Calculated properties

[detailed balance with unit sticking on optB88-vdW//rev-vdW-DF2] CpH adsorbed on Ni-terminated δ-Ni2Si(100) (axes b < a < c) (remark: the same calculation in rev-vdW-DF2 missed its lab check on binding energies): log10 of the desorption rate constant in s⁻¹ (200 °C) = -3.3, log10 of the desorption rate constant in s⁻¹ (300 °C) = 0.3, log10 of the desorption rate constant in s⁻¹ (400 °C) = 2.9
[LAK on r2SCAN geometries] a-InGaZnO4 (low density, 5.53 g/cc), Zn atom (bonded to 4 O at 1.97 to 2.05 Å), sample 3, generated by quenching, no defect introduced (remark: such values missed their lab check; a learned potential made the glass): quadrupole coupling C_Q of ⁶⁷Zn = 23.6 MHz
[DFT-r2SCAN] rutile MgF2 [P42/mnm, no. 136], point defect Zn_i: Bader charge of the Zn atom (defect charge 0) = 0.15 e
[r2SCAN+rVV10] SiH2 on α-quartz SiO2(0001) with 9.7 geminal silanols per nm², non-dissociative adsorption, θ = 0.70 nm⁻²: net Bader charge on the adsorbate = 0.17 e, vacuum level shift on adsorption = 0.27 eV
[r2SCAN-D4/SMD//B3LYP-D4 with no outer waters] complexation equilibrium [Ni(C2H4NO2)(H2O)4]⁺ + C2H4NO2⁻ ⇄ [Ni(C2H4NO2)2(H2O)2] + 2 H2O in water, ligand, in any protonation state: glycinate (remark: the same calculation in ωB97M-V/SMD missed its lab check; the method's mean absolute error on like measurements is 8.8 log units): log10 of the binding constant at 25 °C = 11.1
[PBEsol on HSE06 geometries] hafnon (HfSiO4), point defect H_i, charge 0, spin 1/2, about C2 symmetry, nucleus: Hf with 8 O at 2.11 to 2.26 Å, 3.23 Å from the atom with the most spin, mean of 2 alike (remark: this charge is never the stable one): net spin on the atom (in its Voronoi cell) = 0.004 electrons
[r2SCAN ΔSCF on r2SCAN+rVV10 geometries] amorphous Al2O3 surface at a coverage of 7.2 OH per nm², surface Al atom (bonded to 5 O, and to F of the adsorbate; 2.0 Å below the adsorbate-free surface's top heavy atom) beside intact adsorbed CH3F, coverage 0.90 × 10¹⁴ cm⁻² (remark: its lab check passed, but had no case like this; one small patch, and a learned potential made the glass; the surface is metastable, as it has a lower form; its calibration, in a metal, may not carry over): core-level Al 2p3/2 binding energy (from the vacuum level of the adsorbate-free surface, calibrated to one measured line) = 80.10 eV
[rev-vdW-DF2//r2SCAN+rVV10] bare (100) face of TiN, reaction MoCl5 → MoCl4* + Cl*, supercell area of 1.16 nm² (remark: not checked against measurements): reaction energy (from the separated reactants to the adsorbed products) = -5.97 eV
[r2SCAN+rVV10//rev-vdW-DF2] the reaction cyclo[C(CH2CH3)(SiI3)CHCHCHCH]* → cyclo[C(CH2CH3)(SiI2)CHCHCHCH]* + I* on Ru/Si-terminated CsCl-type RuSi(110) (remark: not checked against measurements): reaction energy (each species adsorbed separately) = -2.17 eV
[RPBE-D3//r2SCAN+rVV10] HF adsorbed on hydroxylated hexagonal La2O3(0001), with 10.0 OH per nm², coverage 0.83 per nm², reacted: split into F (on La) and H (on O), 1 F-H bond opened (remark: not checked against measurements; one of several forms of this termination; the surface is metastable, as it has a lower form; other products may be lower): reactive adsorption energy from the gas (negative if exothermic) = -1.46 eV
[DFT-r2SCAN] amorphous 1:1:4 indium-gallium-zinc oxide, Zn atom (bonded to 5 O; 3.84 Å from the defect) at an O vacancy (charge +2; the missing O was bonded to 1 Ga and 3 Zn; nearest metals Zn at 1.8 Å, Zn at 2.3 Å, Zn at 2.3 Å, Ga at 2.3 Å and Ga at 3.2 Å) (remark: such values missed their lab check; a learned potential made the glass; includes a lasting rearrangement of the glass): quadrupole coupling C_Q of ⁶⁷Zn = 23.8 MHz, field-gradient asymmetry η = 0.84
[HSE06 on r2SCAN geometries] amorphous 3:1:1 indium-gallium-zinc oxide, O atom (bonded to 1 In and 2 Ga; 2.86 Å from the defect) at interstitial H (charge -1; as a hydroxyl; nearest metals Ga at 2.4 Å, Zn at 2.7 Å, Ga at 2.8 Å, Zn at 2.8 Å and Zn at 3.0 Å) (remark: such values missed their lab check; a learned potential made the glass; it may ionize in a larger cell; metals trap two of the electrons, and in HSE06 such forms are almost never as stable as charge +1; includes a lasting rearrangement of the glass): quadrupole coupling C_Q of ¹⁷O = 5.98 MHz
[optB88-vdW//rev-vdW-DF2] the reaction CH3* → CH2* + H* on Al-terminated Al3Ti(110) (remark: the same calculation in rev-vdW-DF2 missed its lab check): activation barrier from the adsorbed reactant = 1.08 eV
[PBE0-D3(BJ)/SMD//B3LYP-D4 with no outer waters and a literature proton hydration energy] the aqueous half-reaction [Cu(C3H4N2)(H2O)5]²⁺ + e⁻ ⇌ [Cu(C3H4N2)(H2O)3]⁺ + 2 H2O, ligand, in any protonation state: pyrazole (remark: the same calculation in ωB97M-V/SMD missed its lab check; the method's mean absolute error on like measurements is 0.38 V): standard reduction potential vs SHE = 0.60 V
[DFT (LDA)] polar orthorhombic (Pca21) HfO2 with Sr on 6.25% of the cation sites and compensating vacancies on 3.12% of the O sites, (111) film at 0% biaxial strain, one quasi-random Hf30Sr2O62 cell (remark: not checked against measurements): lattice constant a = 5.204 Å, lattice constant b = 4.981 Å, lattice constant c = 5.048 Å
[r2SCAN+rVV10] phosphosilicate glass with one P to eight Si (modelled as Si32P4O74), one He atom, at one cell's bottleneck, in a ring of 6 Si and 6 O atoms, centred 2.11 Å from the nearest atom of the undisturbed glass, closest contact He to O 2.29 Å (remark: not checked against measurements; the glass is a bond-switching model): barrier to permeation (highest point of the easiest path through the glass, relative to the free gas) = 0.27 eV, barrier to diffusion (highest point of the easiest path through the glass, relative to the lowest site) = 0.32 eV, zero-point correction to the barrier to permeation = 0.05 eV
[transition-state theory on r2SCAN+rVV10] bare Mo(110), reaction Ru(tmm)(CO)3 → Ru(tmm)(CO)2* + CO* (Ru(tmm)(CO)3 = tricarbonyl(trimethylenemethane)ruthenium) at a full inhibitor layer of butanal (bound by butanal → C4H7O* + ½ H2; 5.9 per nm²), less one molecule per cell,, 1.54 nm² cell, gas at 10 Pa (remark: not checked against measurements; from a constrained structure, not a true saddle; the inhibitors move aside, over an unknown barrier; the top may be a constrained point on the way into the layer; with estimated vibrations): Arrhenius activation energy of the reaction from the adsorbed state (250 °C) = 1.85 eV, log10 of the prefactor of the reaction from the adsorbed state in s⁻¹ (250 °C) = 11.0, log10 of the rate constant of the reaction from the adsorbed state in s⁻¹ (250 °C) = -6.8, log10 of the reaction probability per collision (250 °C) = -21.8
[optB88-vdW//rev-vdW-DF2] CH3C(CH3)CH3 on Si-terminated tetragonal WSi2(112) (remark: the same calculation in rev-vdW-DF2 missed its lab check): formation energy (against CH4(g) and H2(g)) = 1.15 eV
[PBE0-D3(BJ)] gas-phase reaction B(NEt2)3 + H2S → B(NEt2)2(SH) + HNEt2 (remark: not checked against measurements; the barrier from the reactants' complex may be much higher): activation enthalpy at 298 K (one step, from separated reactants) = 65.3 kJ/mol, activation entropy at 298 K and 1 bar (one step, from separated reactants) = -161 J/(mol K)
[harmonic transition-state theory on r2SCAN+rVV10//rev-vdW-DF2] splitting of CH3N(CH2)CH2C(CH2)O* into co-products CH2C(CH2)O* and CH3NCH2* on the (111) face of copper (remark: the same calculation in rev-vdW-DF2 missed its lab check on barriers): log10 of the forward rate constant in s⁻¹ (200 °C) = 1.5, log10 of the forward rate constant in s⁻¹ (300 °C) = 3.7, log10 of the forward rate constant in s⁻¹ (400 °C) = 5.3, log10 of the backward rate constant in s⁻¹ (300 °C, per site at unit coverages) = 1.4
[PBEsol + non-self-consistent spin-orbit coupling] Pt [Fm-3m], free-standing 1.01 nm diameter [100] nanowire, 21 atoms per repeat: density of states at the Fermi level = 1.27 states/(eV atom)
[r2SCAN+rVV10//rev-vdW-DF2] *CH3CHCHC → *CH2CHCHC + *H on the Co/Si-terminated CoSi(100) facet (remark: not checked against measurements; the slab's lower magnetic state isn't used): reaction energy (each species adsorbed separately) = 0.30 eV
[DFT (LDA)] polar orthorhombic (Pca21) Hf0.5Zr0.5O2 with Sb on 6.25% of the cation sites and compensating vacancies on 1.56% of the O sites, stress-free, one quasi-random Hf15Zr15Sb2O63 cell, uniform polarization reversal with oxygen crossing the cation planes, through Pbcm (remark: the same calculation in r2SCAN+rVV10 missed its lab check; real films switch at far lower fields): intrinsic coercive field from the path's steepest slope (forward) = 15.1 MV/cm, intrinsic coercive field from the path's steepest slope (backward) = 16.1 MV/cm
[DFT-r2SCAN] SiC [F-43m], Lomer edge dislocation, Burgers vector 1/2⟨110⟩, line along ⟨110⟩, glide plane (001), core structure: 5/7 ring, dipole array with cores 15 Å apart (remark: the same calculation in HSE06 missed its lab check; the crystal between the cell's cores is strongly sheared): highest filled level above the bulk valence band (over both cores, with a bulk gap of 1.72 eV) = 0.34 eV, lowest empty level above the bulk valence band (over both cores, with a bulk gap of 1.72 eV) = 1.66 eV
[DFT-r2SCAN] amorphous In-Ga-O with In:Ga = 1:2, O atom (bonded to 1 In and 2 Ga; 3.68 Å from the defect) at interstitial H (charge -1; as a hydroxyl; nearest metals In at 2.6 Å, In at 2.8 Å, Ga at 2.9 Å, Ga at 3.0 Å and Ga at 3.4 Å) (remark: not checked against measurements; a learned potential made the glass; metals trap two of the electrons, and in HSE06 such forms are almost never as stable as charge +1; without the cell's charged background, about 0.2 eV higher per unit of positive charge; with the core hole its sign may differ): initial-state O 1s binding-energy shift (relative to its element's mean in the defect-free film) = 0.15 eV, initial-state O 1s binding-energy shift (relative to the same atom without the defect) = 0.00 eV
[DFT-PBEsol] Ti-doped polar orthorhombic ZrO2 (Pca2₁) with Ti on 6.25% of cation sites, (111) layer, -2% biaxial strain, one quasi-random Zr30Ti2O64 structure, lowest polarization-inversion path found with no constraint on the path, 32 formula units (remark: not checked against measurements): switching barrier = 19.1 meV per formula unit
[HSE06 on r2SCAN+rVV10 geometries] perovskite superlattice with SrTiO3 and BaTiO3 layered parallel to the (111) plane, 3 and 1 cation planes in turn, stress-free, space group Cm (remark: not checked against measurements): calculated band gap = 3.5 eV
[DFT-r2SCAN] additional zinc atom in an a-C:H matrix with 36 atomic percent hydrogen, charge state 0, averaged over the lowest-energy site in each cell (remark: not checked against measurements; the glass is a bond-switching model; the glass settled further in some cells): solution energy (against bulk Zn) = 1.79 eV, solution energy (against a free Zn atom) = 0.31 eV
[scalar-relativistic Hartree-Fock] free pair of neutral rubidium and ruthenium atoms, most stable electronic state found, E = 0 for the dissociated atoms (remark: not checked against measurements): interaction energy (1.3 Å apart) = 54.29 eV, interaction energy (1.4 Å apart) = 36.35 eV, interaction energy (1.5 Å apart) = 24.48 eV, interaction energy (1.6 Å apart) = 16.71 eV, interaction energy (1.8 Å apart) = 8.401 eV, interaction energy (2 Å apart) = 4.743 eV
[RPBE//rev-vdW-DF2] H-transfer step from adsorbed NH2NH to the Ni(111) surface, NH2NH* → NHNH* + H*: activation barrier from the adsorbed reactant = 1.36 eV
[ωB97M-V/SMD//B3LYP-D4 with no outer waters] aqueous conversion of [Cr(OH)2(H2O)3] (square pyramidal, quintet) to [Cr(OH)2(H2O)2] (square planar, quintet), reaction balanced with liquid water (remark: not checked against measurements): standard Gibbs energy change at 25 °C = -6.1 kJ/mol
[r2SCAN+rVV10] rock salt-type Al0.67Sc0.33N:B (12.5% of cations), zero stress, one Al26Sc16B6N48 special quasirandom structure (SQS) (remark: not checked against measurements): lattice constant a = 4.229 Å